Simulation summary

1. AuCuV$_4$C$_2$ (space group P-6m2): r2SCAN mean Bader charge (V) 1.28 e, mean Bader charge (Cu) -0.66 e, mean Bader charge (Au) -0.84 e, mean Bader charge (C) -1.82 e
2. BaSr2Pd2 (space group P4/mbm): r2SCAN mean Bader charge (Ba) 0.62 e, mean Bader charge (Sr) 1.24 e, mean Bader charge (Pd) -1.55 e
3. ULa$_2$Sr$_3$As$_6$ (space group C2/m): r2SCAN+rVV10 mean Bader charge (Sr) 1.43 e, mean Bader charge (La) 1.67 e, mean Bader charge (U) 1.76 e, mean Bader charge (As) -1.56 e
4. Rh$_3$AlLi$_4$O$_8$ (space group R-3m): r2SCAN mean Bader charge (Li) 0.91 e, mean Bader charge (Al) 2.57 e, mean Bader charge (Rh) 1.28 e, mean Bader charge (O) -1.26 e